DFT results

* hydrogen interstitial defect in amorphous In-Al-Zn oxide of metal composition In:Al:Zn = 3:1:2, O-site average, CN(O–In) = 4: DFT-r2SCAN (remark: a learned potential made the glass; not checked against measurements) relative site energy versus the average O site (q = +1) -0.02 eV